According to rev-vdW-DF2, the surface reaction SiH2Cl2_ads → SiHCl2_ads + H_ads on single-crystal Mo(111) (remark: this method missed its lab check; it probably has a faster way to split) has an intrinsic activation energy of the surface step, from the adsorbed reactant of 0.06 eV and an E_TS relative to the gas-phase reactant of -1.94 eV.
According to RPBE//rev-vdW-DF2, the surface reaction CH3CH(CH3)OH_ads → CH3CH(CH3)O_ads + H_ads on single-crystal Rh(111) has an intrinsic activation energy of the surface step, from the adsorbed reactant of 0.97 eV and an E_TS relative to the gas-phase reactant of 1.02 eV.
According to r2SCAN+rVV10//rev-vdW-DF2, the reaction Ir(CH3C(O)CC(CH3)O)(CO)2* → Ir(CO)2* + CH3C(O)CC(CH3)O* on Ir(211) (remark: the same calculation in rev-vdW-DF2 missed its lab check) has an intrinsic activation energy of the surface step, from the adsorbed reactant of 0.38 eV.
At the rev-vdW-DF2 level, the decomposition of the SiH adsorbate to H and Si adatoms on ruthenium (10-11) (remark: this method missed its lab check; the saddle is mainly another motion than the bond's breaking) shows an intrinsic activation energy of the surface step, from the adsorbed reactant of 0.51 eV.
At the r2SCAN+rVV10//rev-vdW-DF2 level, (CH3)3CNH2(a) → (CH3)3CNH(a) + H(a) on the Si-terminated (110) face of Mo5Si3 (remark: the same calculation in rev-vdW-DF2 missed its lab check) shows an intrinsic activation energy of the surface step, from the adsorbed reactant of 0.79 eV and an E_TS relative to the gas-phase reactant of -0.33 eV.